Simulation summary

Within DFT-LDA, FeS$_{6}$F$_{2}$ in P$\bar{1}$, No. 2 ((100)-layered antiferromagnetic order) is found to have a magnetic moment per atom of 0.00 Bohr magnetons per atom.
Within r²SCAN, Mn3B4 in Immm (+2% biaxial strain in the (010) plane, other dimensions held) is found to have a magnetic moment per atom of 0.99 Bohr magnetons per atom.
VHg in Pm-3m was studied in LDA+SOC (remark: not the ground state), where its magnetic moment per atom equals 0.46 Bohr magnetons per atom.
Within BEEF-vdW, CoNi$_{4}$ in I4/m, No. 87 is found to have a magnetic moment per atom of 0.82 Bohr magnetons per atom.
bixbyite Ni$_{2}$O$_{3}$ was studied in AM05, where its magnetic moment per atom equals 0.01 Bohr magnetons per atom.
Within GGA-PBEsol, Ta$_{3}$Co$_{7}$MoAl in P3m1, No. 156 is found to have a magnetic moment per atom of 0.04 Bohr magnetons per atom.
VPd$_{6}$In in P4/mmm, No. 123 (2.5 GPa) was studied in r²SCAN, where its magnetic moment per atom equals 0.14 Bohr magnetons per atom.
Within PBEsol+SOC, Cs2NaFeBr6 in Fm-3m (remark: not the ground state) is found to have a magnetic moment per atom of 0.50 Bohr magnetons per atom.
PtCo$_{3}$Ga$_{4}$ in R3, No. 146 (ferromagnetic order) was studied in HSE, where its magnetic moment per atom equals 0.46 Bohr magnetons per atom.
Pd$_{6}$CoAl$_{2}$ in Fmmm, No. 69 was studied in PBEsol+SOC, where its magnetic moment per atom equals 0.25 Bohr magnetons per atom.
VMoF6 in R-3 was studied in MVS, where its magnetic moment per atom equals 0.63 Bohr magnetons per atom.
Mg$_{5}$CoS$_{6}$ in C2/m, No. 12 was studied in HSE12s, where its magnetic moment per atom equals 0.25 Bohr magnetons per atom.
CoNiCu in P4/nmm, No. 129 was studied in DFT-LDA, where its magnetic moment per atom equals 0.70 Bohr magnetons per atom.
Within HSE, MnNiV2O7 in C2 (-4.5% uniaxial strain along [001]) (remark: not the ground state; doubtful: it relaxed to a cell whose proportions differ from the given one's by over 8%) is found to have a magnetic moment per atom of 0.64 Bohr magnetons per atom.
L21 MnCo$_{2}$Al ((001) biaxial strain, ε = +0.75%) was studied in r²SCAN, where its magnetic moment per atom equals 1.14 Bohr magnetons per atom. Measurements on unstrained MnCo2Al (L2_1 Heusler, Fm-3m) find a saturation moment per atom of 1.01 μB.
Within GGA-PBEsol, SmCuO$_{3}$ in Pm$\bar{3}$m, No. 221 is found to have a magnetic moment per atom of 0.98 Bohr magnetons per atom.